Compound & Space group & Functional & Formation energy [eV per atom] & measured \\
\hline
WY$_{2}$C$_{2}$ & P4$_{2}$/mnm, no. 136 & DFT-r2SCAN & -0.44 & - \\
KAlGe3O8 & Cm & DFT-r2SCAN & -2.18 & - \\
CsCuS$_{2}$O$_{8}$ & C2/m, no. 12 & DFT-r2SCAN & -1.43 & - \\
Ca2GaGe3 & Fmmm & DFT-r2SCAN & -0.47 & - \\
Zr2Ta3Fe & P63/mmc & DFT-r2SCAN & -0.03 & - \\
C$_{16}$H$_{14}$N$_{2}$O$_{3}$S & P$\bar{1}$, no. 2 & r²SCAN+rVV10 & -0.17 & - \\
PuCe$_{2}$N$_{3}$ & Immm, no. 71 & DFT-r2SCAN & -1.66 & - \\
Ag$_{6}$BaGe$_{2}$ & P4/mmm, no. 123 & DFT-r2SCAN & -0.17 & - \\
Rb2MoSe4 & Pnma & r²SCAN+rVV10 & -0.98 & - \\
Bi$_{2}$Pd$_{2}$ScY & Pm, no. 6 & DFT-r2SCAN & -0.97 & - \\
GaIn$_{2}$Ca$_{8}$ & C2/m, no. 12 & DFT-r2SCAN & -0.40 & - \\
MnNi$_{3}$Li$_{3}$O$_{8}$ & P$\bar{1}$, no. 2 & r²SCAN+U & -1.59 & - \\
Sn$_{3}$NiY & I4mm, no. 107 & DFT-r2SCAN & -0.32 & - \\
orthorhombic disilver chromate & - & DFT-r2SCAN & -1.17 & formation enthalpy = -712 kJ/mol (298 K) \\
Cs4ThO4 & C2/m & r²SCAN+rVV10 & -2.26 & - \\
AgNiSb$_{4}$ & P2$_{1}$/c, no. 14 & DFT-r2SCAN & 0.00 & - \\
Sn$_{3}$PuLi$_{2}$Se$_{6}$ & C2/m, no. 12 & r²SCAN+rVV10 & -0.96 & - \\
Ti4CoNi & P4/mcc & DFT-r2SCAN & -0.21 & - \\
CmTeF & P4/nmm, no. 129 & DFT-r2SCAN & -2.72 & - \\
InRuSc$_{3}$ & Fmmm, no. 69 & DFT-r2SCAN & -0.47 & - \\
IrCu$_{3}$Cs$_{2}$F$_{12}$ & R$\bar{3}$m, no. 166 & r²SCAN+U & -2.17 & - \\
NiGeTe & P2$_{1}$/c, no. 14 & DFT-r2SCAN & -0.17 & - \\
Ir$_{2}$RhSi$_{2}$ & P$\bar{3}$m1, no. 164 & DFT-r2SCAN & -0.75 & - \\
LaZnAl & Imm2 & DFT-r2SCAN & -0.48 & - \\
Co5Ge2 & P63cm & DFT-r2SCAN & 0.02 & - \\
GaZnIrCo & F$\bar{4}$3m, no. 216 & DFT-r2SCAN & -0.28 & - \\
CuPd$_{6}$Sc$_{5}$ & Immm, no. 71 & DFT-r2SCAN & -0.80 & - \\
Bi$_{6}$In$_{2}$Ca$_{5}$ & Pbam, no. 55 & r²SCAN+rVV10 & -0.78 & - \\
MnGa2Br4Cl4 & C2/m & r²SCAN+U+rVV10 & -1.20 & - \\
CoP$_{4}$O$_{12}$ & P$\bar{1}$, no. 2 & r²SCAN+U & -2.03 & - \\
CaAl4Te7 & Pmn21 & r²SCAN+rVV10 & -0.70 & - \\
GaCuNiLa & R3m, no. 160 & DFT-r2SCAN & -0.43 & - \\